DFT results

PuCu₂Si₂ in #139; LDA (remark: not the ground state); magnetic moment: 1.01 μB/atom
Sc₅Co₂In₄ (100) in #55, thickness t = 3.7 Å; r²SCAN; magnetic moment: 0.22 μB/atom
Ba₂LaRuS₃O₃ in #42; HSE06; magnetic moment: 0.30 μB/atom
Sr₂MnO₃F in #129; HSE12s (remark: not the ground state); magnetic moment: 0.57 μB/atom
NbMnRuIr (110) in #216, thickness t = 6.5 Å; r²SCAN; magnetic moment: 1.00 μB/atom
Mn₄Al₃, slab cut parallel to the (001) plane, ≈10-Å-thick layer, film plane {100} in the underlying cubic frame, outermost Al exchanged for Cd; LDA; magnetic moment: 0.05 μB/atom
Fe₂Pt₂Ni₅ (001) in #12, thickness t = 12.5 Å; HSE06; magnetic moment: 1.29 μB/atom
VSe₂ in #194, two-dimensional structure, 1 layer thick; HSE06+D3(BJ) (remark: doubtful: the cells may be in different spin or electronic states, so their differences needn't come from the stated change); magnetic moment: 0.34 μB/atom
Ti₂NiAl₃ in #194; HSE12s; magnetic moment: 0.50 μB/atom
Dy₂AuAl₆Si₄ in #166; r²SCAN (remark: not the ground state); magnetic moment: 0.69 μB/atom
Ba₂CaFeO₆ in #225; PBEsol; magnetic moment: 0.40 μB/atom
Hf2CrN3 in I4/mmm; HSE06; magnetic moment: 0.50 μB/atom
hcp Co (0001), thickness t = 6.0 Å; PBEsol+SOC; magnetic moment: 1.62 μB/atom
Mn2FeGa in Fm-3m, (110) surface, 8.2 Å film; PBEsol; magnetic moment: 1.89 μB/atom
A15 Cr (111), thickness t = 4.2 Å; PBEsol (remark: doubtful); magnetic moment: 0.95 μB/atom
MgCoCuO₃ in #31; BEEF-vdW (remark: doubtful); magnetic moment: 0.23 μB/atom
FeCo2Ni2 in R3m; LDA; magnetic moment: 1.38 μB/atom
Rb2Co2NiS4 in Fmmm, (110) surface, 9.8 Å film; PBEsol; magnetic moment: 0.33 μB/atom
Mn₃Ga₂Al (100) in #65, thickness t = 5.7 Å; HISS; magnetic moment: 1.94 μB/atom
Cu₂CrSiSe₄ in #42; SOGGA11; magnetic moment: 0.50 μB/atom
rhombohedral CrCl₃, two-dimensional structure, number of layers: 2; r2SCAN+rVV10; magnetic moment: 0.75 μB/atom
Fe₂BiSbO₈ in #71; HSE12 (remark: not the ground state); magnetic moment: 0.83 μB/atom
zircon-type EuCrO₄ (100), thickness t = 7.3 Å; r²SCAN; magnetic moment: 1.17 μB/atom
CsFeI₂Br in #12; r²SCAN; magnetic moment: 0.80 μB/atom
MnCo₃Ga₄ (110) in #123, thickness t = 5.9 Å; PBEsol (remark: doubtful: the cells may be in different spin or electronic states, so their differences needn't come from the stated change); magnetic moment: 0.42 μB/atom
Eu₂MgZnAl₆ in #21; optB86b-vdW+U; magnetic moment: 1.41 μB/atom
Co₆Pd (100) in #139, thickness t = 3.8 Å; r²SCAN; magnetic moment: 1.76 μB/atom
AgRh₃Ni₅ in #42; r2SCAN+rVV10; magnetic moment: 0.78 μB/atom
CoCu (10-11) in #166, thickness t = 6.4 Å; HSE06; magnetic moment: 0.97 μB/atom
Rh2CoAl3 in P4/mmm, (101) surface, 11.1 Å film; vdW-DF2; magnetic moment: 0.00 μB/atom
RuIr2Co2 in R-3m; BEEF-vdW; magnetic moment: 0.63 μB/atom
NaCeSe₂ (11-20) in #166, thickness t = 12.7 Å; PBEsol; magnetic moment: 0.25 μB/atom